Calculations on Al$_{2}$At$_{3}$ (I4$_{1}$/amd, tetragonal) (on the lattice of Tl2At3) with PET-MAD-S 1.6 (machine-learned potential) yield a min. optical phonon freq. at Γ (imag. as negative) of -118.7 1/cm.
With r2SCAN, we obtain for ordered BaZn$_{2}$AlSi$_{0.5}$Ge$_{0.5}$ (Amm2, orthorhombic) (-2.25% uniaxial strain along [001], other dimensions held) (remark: without LO-TO splitting) a top zone-centre optical mode of 346 1/cm.
With HSE06, we obtain for BeLiVO4 (I-4) (+0.75% biaxial strain in the (100) plane) a calculated direct band gap of 5.338 eV.
Calculations on RbLiCl2 (Cmcm) with r2SCAN yield a formation energy of -2.16 eV per atom.
With M06-2X, we obtain for InBP$_{2}$ (Pmc2$_{1}$, orthorhombic) (on the lattice of GaBP2) a calculated bandgap energy of 2.68 eV.
With B3PW91, we obtain for CsAlTe2 (C2) a calculated bandgap energy of 3.42 eV.
Calculations on PbAl$_{2}$Fe$_{3}$ (P$\bar{3}$m1, trigonal) with PBEsol yield a formation energy of 0.10 eV per atom.
With HISS, we obtain for PtIr$_{2}$Nb (P4/mmm, tetragonal) a calculated bandgap energy of 0.00 eV.
With PBEsol, we obtain for CdHg3ZnS5 (R3m) (remark: without LO-TO splitting) a top zone-centre optical mode of 317 1/cm.
With r2SCAN, we obtain for ordered Ta$_{0.5}$Nb$_{0.5}$Bi (Pmm2, orthorhombic) (+2% biaxial strain in the (010) plane, other dimensions held) a min. optical phonon freq. at Γ (imag. as negative) of 37.46 1/cm.
Calculations on chalcopyrite MgGeAs$_{2}$ with PET-OMAD-S (machine-learned potential) yield a formation energy of -0.23 eV per atom.
In the lab, unstrained ZnS (β, F-43m) shows a band gap of 3.6 eV (0 K). With evGW0@r2SCAN, we obtain for zinc blende ZnS (F$\bar{4}$3m, cubic) (+2% biaxial strain in the (110) plane, other dimensions held) a calculated direct band gap of 3.498 eV.
Calculations on SiS$_{2}$F$_{5}$ (C2/m, monoclinic) with GAM yield an electronic density of states near the Fermi level (within about 0.2 eV) of 0.163 states/eV per atom.
Calculations on GaCsSbH (P3m1, trigonal) with LDA (remark: doubtful: the k-mesh, or the interpolation on it, may be too coarse) yield a static dielectric constant of 13.7.
Calculations on CuPdPtCr (F222, orthorhombic) with PET-OMat-S (machine-learned potential) yield a frequency of the highest optical mode at Γ in the computed cell of 245.2 1/cm.
In the lab, Rb2SnCl6 (Fm-3m) shows a = 10.12 Å (K2PtCl6 type (J11)). Calculations on vacancy-ordered double perovskite Rb2SnCl6 (Fm-3m) with r2SCAN yield a ρ of 3.164 g/cm^3, an avg. NN distance r$_{NN}$ of 2.704 angstrom, a unit-cell parameter a of 10.18 angstrom and a ⟨d$_{NN}$⟩ (Sn site, 6-fold coordination) of 2.448 angstrom.